According to DFT-r2SCAN, ThGe$_{2}$ (space group Cmcm, #63) (NM calculation) has an E$_{form}$ of -0.7 eV atom⁻¹.

According to r2SCAN, from the Fermi surface, tetragonal NaMgAl3 (space group I-4m2, no. 119) has an average plasma frequency of 5.27 eV.

At the DFT-r2SCAN level, Re$_{3}$Ni$_{4}$ (space group I4/mmm, #139) shows a bulk modulus B$_{0}$ of 297 GPa.

At the r2SCAN+rVV10 level, Pt$_{2}$Ge$_{3}$ (space group Pnma, #62) shows a bulk modulus B$_{0}$ of 140 GPa.

At the a fit to the RPA's screening (on r2SCAN's bands) level, Cu$_{2}$HgSiS$_{4}$ (space group Pmn2$_{1}$, #31) shows a range-separation parameter of 1.29 Å⁻¹.

At the perturbation theory (r2SCAN) level, Co2Si-type Sr$_{2}$Ge shows an electronic contribution to the dielectric constant as entered in AMSET of 12.8.

At the phonons at Γ and the response to a field (r2SCAN+rVV10) level, Li2CaGeO4 (space group I-42m) shows a static permittivity entered in the AMSET transport calculation of 9.3 and an effective polar-mode energy E$_{po}$ of 69 meV.

At the DFT-r2SCAN level, L10 MnIr (space group P4/mmm, #123) shows an elastic shear modulus of 151 GPa and a Young's modulus of elasticity of 369 GPa.

According to G0W0 with spin-orbit coupling, TiTaSbO$_{6}$ (space group P-1, #2) has a calculated bandgap energy of 4.2 eV.

At the the RPA on formation and cohesion (on r2SCAN's orbitals) level, Ta$_{5}$Re$_{3}$ (space group P4/mmm, #123) shows a formation energy E$_{f}$ at the RPA level of -0.39 eV atom⁻¹ and an atomisation energy per atom within the random phase approximation (RPA) of 8.39 eV atom⁻¹.

At the DFT-r2SCAN level, the (331) surface plane of double perovskite Ba$_{2}$CaIrO$_{6}$ shows a specific surface energy of 1.2 J m-2.

According to DFT-r2SCAN, Cd$_{3}$BeS$_{4}$ (space group I-42m, #121) has a maximum directional lattice thermal conductivity at 300 K from the Boltzmann transport equation with r2SCAN of 6.66 W/mK.

According to Boltzmann equation in r2SCAN, with Po's mass set to 40, rock-salt CaPo (temperature: 300, mass of: Po, mass: 40.0) has a relative coherence contribution to the lattice thermal conductivity at 300 K (BTE, r2SCAN, one element's mass changed) of 0.67 %, a Γ$_{4ph}$/Γ$_{total}$ of heat-carrying phonons at 300 K (r2SCAN, BTE, mass of one element changed) of 19.3 %, a phonon mean free path at 50% cumulative lattice thermal conductivity at 300 K (BTE, r2SCAN, one element's mass changed) of 26.7 nm, an a-axis lattice thermal conductivity κ$_{lat}$ at 300 K with mass substitution on one element (r2SCAN, phonon BTE) of 12.92 W/mK, a b-axis lattice thermal conductivity at 300 K (BTE, r2SCAN) with the atomic mass of one element changed of 12.92 W/mK and a c-axis lattice thermal conductivity at 300 K from the Boltzmann transport equation in r2SCAN with the atomic mass of one element altered of 12.92 W/mK.

According to Boltzmann equation in PET-MAD, on a structure that the potential relaxed and DFT didn't, SrTiB$_{2}$O$_{6}$ (space group R-3, #148) (temperature: 300) has an average lattice thermal conductivity at 300 K from the Boltzmann transport equation with a machine-learned potential of 4.49 W/mK, a κ$_{ph}$ at 300 K along the most thermally conductive direction, from the BTE using a machine learning potential (MLP) of 5.02 W/mK, a κ$_{L}$ along the lowest-κ direction at 300 K (MLIP, BTE) of 3.42 W/mK, a κ$_{ph}$ anisotropy ratio (max/min, 300 K, MLFF + BTE) of 1.47, a directionally averaged lattice thermal conductivity κ$_{L}$ of the isotopically pure crystal at 300 K from the phonon BTE with an ML potential of 4.53 W/mK and a mean relative phonon linewidth at 300 K (BTE, machine-learning potential) of 2.57 %.

At the DFT-r2SCAN level, La3BiO6 (space group Ia-3) shows a total magnetic moment per atom of 0.0 Bohr magnetons per atom.

At the r2SCAN+rVV10 level, the (111) surface plane of PbZrO$_{4}$ (space group P-42$_{1}$m, #113) shows a specific surface energy of 1.3 J m-2.